Computed values

[DFT-r2SCAN] AlF3 (Pm-3m), (100) surface: specific surface energy = 1.00 J m⁻²
[the study of doping limits (r2SCAN, against HSE06's band edges)] Li3LaSb2 (P-3m1): n-type Fermi-level pinning position below the conduction band edge = -0.84 eV, p-type pinning level E_pin − E_VBM = -0.79 eV, min(n-type doping limit below CBM, p-type doping limit above VBM) = -0.84 eV
[DFT-r2SCAN] Ra2CuScO4 (P4/mmm, No. 123): volumetric mass density = 7.36 g/cm^3, E_compound − E_competing phases = -61 meV/atom, E_coh per atom = 5.47 eV atom⁻¹
[r2SCAN+rVV10] Ca2GaGeN (P21/m, No. 11): bulk modulus = 63 GPa